With r2SCAN meta-GGA, we obtain for the (001) surface of WVO4 in P-421m (11.1 Å film) a surface formation energy of 1.26 J/m².

Calculations on a neutral N vacancy defect in CaRhN in P42/mmc, no. 131 (24-atom cell, μ_i = μ_i(pure element)) with DFT (PBEsol) yield a formation energy E_f of 3.14 eV.